First-principles data

| crystal | space group | system | functional | remark | result |
|---|---|---|---|---|---|
| one Pd-for-Si substitution 4.1 Å deep in NbSi2(10-12) with Si termination | - | - | BEEF-vdW on rescaled rev-vdW-DF2 geometries | the same calculation in rev-vdW-DF2 missed its lab check on pure metals | reaction energy ΔE for host + Pd(s) → Pd-substituted host + Si(s) 1.54 eV |
| ligand redistribution SiHI2CH3(g) + Al(CH3)3(g) → SiI2(CH3)2(g) + AlH(CH3)2(g) | - | - | CCSD(T)//ωB97X-D3(BJ) | not checked against measurements | 298 K reaction enthalpy -13.0 kJ mol⁻¹ |
| aqueous oxidation of the Ge-Ge bond of Ge(OGeH3)2(GeH3)-GeH3 (a cluster model of germanium under its native oxide) by H2O2 | - | 3 additional explicit water molecules, 1 M etchant, stepwise oxidation | r²SCAN-D4/SMD//B3LYP-D4 | this method missed its lab check | G(reactant complex) − G(separated reactants) at 25 °C 13.1 kJ mol⁻¹; ΔG_IM relative to the sum of the isolated reactants (adduct intermediate, T = 25 °C) 67.4 kJ mol⁻¹; free energy of the second transition state (formation of the Ge-O bond with cleavage of the Ge-Ge and O-O bonds) with respect to the isolated reactants at 25 °C 88.2 kJ mol⁻¹; Gibbs free energy of the product complex relative to the separated reactants at 25 °C -364.1 kJ mol⁻¹ |
| initially bare tetragonal SrTiO3(001), SrO-ended, after replacing 0.8 O per nm² by S | - | reaction O(surface) + 1/2 S2(g) → S(surface) + 1/2 O2(g), 1.21 nm² surface cell | rev-vdW-DF2//r²SCAN+rVV10 | not checked against measurements | mean reaction energy between zero coverage and this coverage 0.44 eV |
| amorphous In-Ga-Zn-O (In:Ga:Zn = 10:1:1) | - | O atom (bonded to 3 In; 2.70 Å from the defect) (the higher in coupling of 2 such) at an O vacancy with one H 2.1 Å away (charge -1; as H on metal; the missing O was bonded to 3 In and 1 Zn; the metals nearest to the vacant site are In at 1.6 Å, In at 1.8 Å, Zn at 2.4 Å, In at 2.8 Å and In at 3.5 Å) | HSE06 on r²SCAN geometries | such values missed their lab check; a learned potential made the glass; it may ionize in a larger cell; metals trap two of the electrons, and in HSE06 such forms are almost never as stable as charge +1 | C_Q(¹⁷O) 6.13 MHz |
| β-Si3N4(0001) with NH2 and NH coverages of 6.0 and 6.0 nm⁻² | - | band of the bend of NH bonded to Hf and Si (one mode per cell) at the reacting site after the step N-H* + N-HfCl3* → (N)2HfCl2* + HCl (earlier: HfCl4 binds at N-H and loses Cl as HCl), cell area 1.5 nm² | rev-vdW-DF2 | such values missed their lab check in r2SCAN+rVV10; the product may have lower forms | harmonic frequency ω 1034 cm-1 |
| intergranular germanium diffusion along the Σ3(111)[1-10] symmetrical tilt boundary in fcc copper | - | - | r2SCAN meta-GGA | this method missed its lab check | diffusion activation energy along [1-10], including any defect formation 1.76 eV; diffusion activation energy along [11-2], including any defect formation 1.76 eV; activation energy difference relative to bulk diffusion, along the easiest direction 0.01 eV; activation energy in the easiest direction minus the bulk value, plus the segregation energy 0.00 eV |
| Mg1 O1 | Fm-3m | gallium replacing magnesium complexed with scandium replacing magnesium, charge -1, spin 1/2, about C2v symmetry, nucleus: Ga with 6 O at 2.19 to 2.44 Å, part of the defect, 2.71 Å from the atom with the most spin | HSE06 hybrid DFT | - | ⁶⁹Ga nuclear quadrupole coupling eQV_zz/h -12.3 MHz; asymmetry parameter of the electric-field-gradient (EFG) tensor 0.78; Voronoi atomic spin population ρ 0.035 electrons; site-projected net spin of s character (PAW sphere) -0.027 electrons; l = 1 component of the spin population in the atom's PAW sphere 0.024 electrons; d-orbital spin population in the atom's PAW sphere 0.006 electrons |